compound	symmetry	system	lab value	theory	remark	result
Mn2SiGe	P21	(001) surface, 13.8 Å film	-	DFT-PBE	-	avg. NN distance rNN 2.343 Å; film thickness measured between the outermost atomic centers 13.19 Å; shortest nearest-neighbor distance 2.280 Å
ordered Cd0.4Zn0.6S	#8	neutral Cd self-interstitial (Cd_i), 30-atom cell, from the pure elements	-	DFT-PBEsol	-	defect formation energy 2.9 eV
Mo6IrAu	Pm-3	Li substituting for Au, 1 in 4	-	DFT-PBE	-	lattice constant a 5.003 Å; average distance from the dopant site to its 12 nearest neighbors 2.739 Å; ΔV/V (per-atom volumes) -1.264 %
MgSiO3 (magnesium metasilicate)	#12	Sb-for-Mg substitution (Sb_Mg), 25% Sb	undoped MgSiO3 (enstatite, Pbca): band gap = 8.8 eV (300 K, normal-incidence specular reflectance)	PBE+D4	-	calculated width of the largest electronic gap close to EF 1.259 eV; calculated energy gap between occupied and unoccupied states 0.565 eV
ilmenite-type lithium metatantalate	-	(0001) surface plane, 19.3 Å film	bulk LiTaO3 (R3c): smallest direct gap = 4.9 eV (298 K)	HSE06@PBE	-	calculated lowest direct bandgap 6.348 eV
TiNiCuZn	#99	(110) surface plane, 4.3 Å film	-	DFT-PBEsol	-	near-Fermi-level density of states (DOS, window half-width ≈ 0.2 eV) 0.969 states/eV per atom
In3Al4PAs6	#8	-	-	DFT-PBE	-	average electron effective mass 0.06 m_e
Cd2MgSeTe2	#156	(11-20) surface plane, 6.8 Å film	-	DFT-PBE	-	calculated lowest direct bandgap 1.660 eV
AuCu3OS	#160	Br-for-S substitution (Br_S), 1 in 4	-	DFT-PBE	-	average distance from the dopant site to its 4 nearest neighbors 2.546 Å; ΔV/V (per-atom volumes) -2.845 %
alpha-gallium mononitride	-	(10-10) surface plane, 5.5 Å film	GaN (P63mc): ionisation energy = 7.5 eV (p-type; sum of electron affinity and band gap)	DFT-PBE	-	VBM depth below vacuum 5.9 eV
Al3PAs2	#119	(100) surface plane, 8.0 Å film	-	PBEsol+D3(BJ)	doubtful: it includes the strain energy of another functional's geometry	surface energy σ 1.2 J m-2
ordered W0.5Mo0.5Te2	#51	free-standing 2D crystal, 1 layer	-	PBE0@PBE	-	calculated E_gap 2.3 eV